Computed values

| Compound | Symmetry | Case | Functional | Remark | Result | experiment |
|---|---|---|---|---|---|---|
| Al8C3Si3 | P-1 | neutral missing Al atom (VAl) (site 1 of 4), supercell size: 28 atoms, reference: pure elements | PBEsol+D3 | doubtful: it includes the strain energy of another functional's geometry | formation energy E_f 0.70 eV | - |
| ordered In0.5Al0.5N | Pna2_1 | O substitutional on N (ON) (site 2 of 2), 6.25% O-doped | r2SCAN | - | theoretical maximum bandgap in the neighbourhood of the Fermi energy 1.835 eV; theoretical highest occupied to lowest unoccupied eigenvalue gap 0.000 eV | In0.5Al0.5N (alloy, wurtzite, P63mc): optical gap 2.56 eV (film, sputtered on sapphire, degenerate n-type 10^20-10^21 cm-3, Burstein-Moss shifted) |
| Na2CdPb | F-43m | Sn substitutional on Cd (SnCd), 1 out of 8 | r2SCAN | - | mean density of states in a window of roughly ±0.4 eV centred on EF 0.216 states/eV per atom | - |
| ScGe2SbTe5 | P3m1 | Bi substitutional on Te (BiTe) (next to 3 Sc), 1 out of 20 | rVV10 | - | unit-cell edge length a 4.275 Å; mean distance between the dopant and its 3 nearest neighbours 3.064 Å; volume change per atom -0.090 % | - |
| InAlAsSb | P3m1 | - | r2SCAN | - | unit-cell edge length a 4.331 Å; lattice constant c 21.37 Å | - |
| B3NP2 | Imm2 | (100) surface, thickness t = 9.0 Å | revPBE | doubtful: it includes the strain energy of another functional's geometry | surface energy per unit area 0.90 J m⁻² | - |
| Fe3C | R-3c | - | PBEsol | - | ΔHf -0.01 eV/atom | Fe3C (Pnma): formation enthalpy 21 kJ/mol, or 0.0544 eV/atom (298 K) |
| Hf3Ge2 | P4/mbm | - | PBE | - | unit-cell edge length a 7.175 Å; lattice constant c 3.701 Å; D_calc 11.87 g/cm³; mean nearest-neighbour (NN) spacing 2.722 Å; min. internuclear distance 2.661 Å | a = 7.06, c = 3.72 Å (U3Si2 type) |